DFT results

formula & symmetry & case & functional & result \\
\hline
Al3PAs2 & No. 119 & biaxially strained by -1% in the (001) plane & TPSS & volume 22.1 A^3/atom \\
SnZrSSe3 & No. 8 & - & r2SCAN0+SOC & computed E_gap 1.99 eV \\